First-principles data

PBE gives Zr3AlC2 MAX phase (space group P63/mmc) a volume of 16.0 Å³ per atom.
VASP (PBE) gives CN-terminated C-face 3C-SiC(111) under −1% strain a grafting energy of 1.01 eV per site, an ionisation potential of 11.2 eV and an electron affinity of 9.88 eV.
r²SCAN predicts that Al$_{2}$V$_{2}$Re$_{2}$O$_{15}$ (space group R$\bar{3}$, No. 148) has a formation energy of -2.36 eV per atom.
r²SCAN gives NiThN2 (space group P4/mmm) a volume of 12.7 Å³ per atom.